Computed values

Compound & Space group & Case & Method & Remark & Result \\
\hline
ZnHgPb4Te6 & P3m1 & - & DFT-r2SCAN & without LO-TO splitting & ω_max(Γ) 161 cm-1 \\
CoLaAs & I41md & in the LaRhAs lattice & DFT-HSE06 & - & largest local spin magnetic moment μ_spin 1.726 μ_B \\
Rb2VCl3F & Immm & +1.6% uniaxial strain along [001] & CHGNet 0.3.0 (machine-learned potential) & not the ground state; without LO-TO splitting & ω_max(Γ) 322 cm-1 \\
InGaSb2Te6 & Imm2 & - & DFT-r2SCAN & - & density of states within about 0.2 eV of the Fermi energy 0.391 states/eV per atom \\